Calculated properties

BiGaCS in R3m by HSE06@PBE → calculated minimum direct band gap 2.201 eV
In2GaAlSb2As2 in Cm by PET-OMAD-S (machine-learned potential) → V/N 28.4 Å^3/atom